DFT results

Crystal & Space group & System & Theory & Remark & Result \\
\hline
Ag2TeI4 & I4/m & (100) surface, 12.0 Å film & SCAN+rVV10 & - & ionization potential 6.3 eV \\
CaMg6Y2 & P6/mmm & - & MACE-MPA-0 (machine-learned potential) & - & lowest optical phonon at the zone centre (negative if imaginary) 78.21 cm⁻¹ \\
Ti3Nb3Ge4 & Amm2 & - & r²SCAN & - & lattice constant a 3.515 Å; lattice constant b 9.604 Å; lattice constant c 9.659 Å \\
Hf2PSe2 & R-3m & sheet, 2 layers & HSE06+D3(BJ) & - & density of states within about 0.2 eV of the Fermi level 0.244 states/eV per atom \\
Cs4CrTe4 & I-42m & (110) surface, 21.2 Å film & BEEF-vdW & doubtful: it includes the strain energy of another functional's geometry & surface energy 0.2 J/m2 \\
Ga2TeS & - & Cd substituting for Ga (next to 1 Ga, 1 S and 2 Te) in a sheet, 1 in 16 & HSE & doubtful & work function 5.8 eV \\
BiIn2SbTe6 & Cm & tellurium-site selenium (site 6 of 6), 1 in 18 & HSE06+D3(BJ) & - & theoretical widest gap near the Fermi level 0.400 eV; theoretical gap between filled and empty levels 0.400 eV \\
Sb6S4Se2Te3 & - & neutral antimony monovacancy (site 5 of 6) in a sheet, 30-atom cell & GGA-PBEsol & doubtful & work function 4.6 eV \\
Sr2FeO3 & Immm & (001) surface, 12.4 Å film & r²SCAN+rVV10 & - & density of states within about 0.2 eV of the Fermi level 0.199 states/eV per atom; spin polarisation near the Fermi level 16.25 %; largest spin moment on one atom 3.353 μB \\
CdI2-type PdTe2 & - & palladium-site zirconium, 1 in 9 & r²SCAN & - & substitution energy -0.8 eV \\
Fe3Si & Fm-3m & silicon-site copper, 12.5% Cu & GGA-PBEsol & - & lattice constant a 5.539 Å; mean distance from the doped site to its 8 nearest neighbours 2.433 Å; change in volume per atom 0.560 % \\
MgSc3In2 & P4/mmm & (110) surface, 7.5 Å film & r²SCAN+rVV10 & - & density of states within about 0.2 eV of the Fermi level 1.182 states/eV per atom \\
U4Re7Si6 & Im-3m & neutral silicon monovacancy, 34-atom cell & HSE & - & density of states within about 0.4 eV of the Fermi level 0.576 states/eV per atom \\
ZrTaN3 & Pnma & Hf substituting for Ta, 1 in 8 & HSE & - & theoretical widest gap near the Fermi level 0.421 eV; theoretical gap between filled and empty levels 0.000 eV \\
MgZn4O5 & Immm & Cd substituting for Zn (site 1 of 2), 1 in 20 & r²SCAN+SOC & - & substitution energy 1.2 eV \\
ZrCu3 & P63/mmc & (0001) surface, 10.4 Å film & HSE & doubtful: it includes the strain energy of another functional's geometry & surface energy 1.7 J/m2 \\
La3FeGa3Ge2 & P31m & neutral hydrogen interstitial, 27-atom cell & GGA-PBEsol & doubtful & density of states within about 0.4 eV of the Fermi level 0.515 states/eV per atom; spin polarisation near the Fermi level -0.09 %; net spin moment of the cell 0.107 μB; largest spin moment on one atom 0.788 μB \\
CaLa2O2 & I4/mmm & (100) surface, 8.2 Å film & SCAN+rVV10 & doubtful & density of states within about 0.2 eV of the Fermi level 0.691 states/eV per atom \\
SrCoZnP & P4/nmm & neutral zinc-on-cobalt antisite, 32-atom cell & r²SCAN & - & density of states within about 0.4 eV of the Fermi level 0.515 states/eV per atom; spin polarisation near the Fermi level 6.50 %; net spin moment of the cell 3.792 μB; largest spin moment on one atom 0.699 μB \\
fergusonite GdNbO4 & - & oxygen-site fluorine (3-fold site), 1 in 16 & r²SCAN & - & net spin moment of the cell 27 μB; largest spin moment on one atom 6.744 μB \\
CsKCd2P2 & P-3m1 & (11-20) surface, 8.8 Å film & TPSS & - & ionization potential 3.5 eV \\
MgZn2O3 & P3m1 & zinc-site silver (site 4 of 4), 1 in 16 & rev-vdW-DF2 & doubtful: it includes the strain energy of another functional's geometry & substitution energy 3.9 eV \\
Ba3SSe2 & C2/c & neutral interstitial selenium, 36-atom cell & PBE0 & - & theoretical widest gap near the Fermi level 3.569 eV; theoretical gap between filled and empty levels 3.569 eV \\
NiAs-type AlAs & P63/mmc & arsenic-site silicon, 1 in 36 & rVV10 & - & density of states within about 0.4 eV of the Fermi level 0.259 states/eV per atom \\